1. SrAuO$_{2}$ (C2/m, No. 12): DFT (r2SCAN) formation energy -1.7 eV per atom
2. RbNa2H3 (Immm): DFT (r2SCAN) volume 18 Å³ per atom
3. HfTiSn2 (P4/mmm): DFT (LDA) density of states within about 0.2 eV of the Fermi level 0.589 states/eV per atom, mean Fermi velocity 4.449 10⁵ m/s
4. Ti$_{2}$V$_{3}$Mn (R$\bar{3}$m, No. 166): PET-OMat-S (machine-learned potential) bulk modulus 157 GPa
5. VOCl$_{2}$Br (C2/m, No. 12), on the lattice of TaOCl2Br: DD-RSH-CAM theoretical band gap 2.3 eV
6. KCuS (Cmcm, No. 63): hybrid DFT (HSE06) theoretical band gap 3.0 eV
7. Mg3HgSe4 (R-3m): BEEF-vdW theoretical band gap 0.2 eV
8. CuAgIn2S4 (I-4): DFT (r2SCAN) (remark: without LO-TO splitting) highest zone-center phonon frequency 319 cm⁻¹
9. Mn$_{3}$GaN (Pm$\bar{3}$m, No. 221): DFT-PBEsol formation energy -0.4 eV per atom
10. In$_{4}$As$_{2}$NP (Cm, No. 8): PET-MAD-S 1.6 (machine-learned potential) formation energy -0.2 eV per atom
11. Mg2BiSbO6 (R-3): DFT-PBEsol formation energy -2.0 eV per atom
12. Al6NP5 (Pmm2): DFT-PBEsol (remark: doubtful: the gap is so narrow that the bands may be inverted) hole mass (harmonic mean over directions) 0.417 m_e
13. HfTaNb$_{2}$N$_{4}$ (P4mm, No. 99): M06-SX theoretical band gap 0.0 eV
14. CdHOBr (P63mc), +4.5% biaxial strain in the (0001) plane: DFT-PBEsol static dielectric constant 11
15. Cr3Si-type Mo$_{3}$Sn: hybrid DFT (HSE06) density of states within about 0.2 eV of the Fermi level 0.488 states/eV per atom
16. AlNbO$_{4}$ (I4$_{1}$md, No. 109): DFT (r2SCAN) (remark: without LO-TO splitting) highest zone-center phonon frequency 866 cm⁻¹